Simulation summary

Within r2SCAN shifted to the HSE06 gap, CdTl2CsF5 (space group Immm, orthorhombic) is found to have a direct absorption onset at α = 1 μm⁻¹ of 4.92 eV, a computed absorption onset relative to the band gap of 0.39 eV, a direct absorption onset at α = 10 μm⁻¹ of 5.08 eV, an optical absorption coefficient for vertical transitions at a wavelength of 589 nm of 0.00 per μm and an ideal solar conversion efficiency of a 0.5 micron thick PV cell without phonon-assisted absorption of 0.0 %. Within r2SCAN+rVV10 shifted to the HSE06 gap, Ba(OH)2·H2O (space group Pmc21) is found to have a direct absorption onset at α = 1 μm⁻¹ of 6.30 eV, a computed absorption onset relative to the band gap of 0.14 eV, a direct absorption onset at α = 10 μm⁻¹ of 7.55 eV, an optical absorption coefficient for vertical transitions at a wavelength of 589 nm of 0.00 per μm and an ideal solar conversion efficiency of a 0.5 micron thick PV cell without phonon-assisted absorption of 0.0 %. Within r2SCAN shifted to the HSE06 gap + SOC, Pb3CaCl4F4 (space group P4mm, tetragonal) is found to have a direct absorption onset at α = 1 μm⁻¹ of 4.64 eV, a computed absorption onset relative to the band gap of 0.24 eV, a direct absorption onset at α = 10 μm⁻¹ of 4.83 eV, an optical absorption coefficient for vertical transitions at a wavelength of 589 nm of 0.00 per μm and an ideal solar conversion efficiency of a 0.5 micron thick PV cell without phonon-assisted absorption of 0.0 %. Within r2SCAN+rVV10 shifted to the HSE06 gap, tetragonal Pb2CsCl5 is found to have a direct absorption onset at α = 1 μm⁻¹ of 4.95 eV, a computed absorption onset relative to the band gap of 0.16 eV, a direct absorption onset at α = 10 μm⁻¹ of 4.96 eV, an optical absorption coefficient for vertical transitions at a wavelength of 589 nm of 0.00 per μm and an ideal solar conversion efficiency of a 0.5 micron thick PV cell without phonon-assisted absorption of 0.0 %.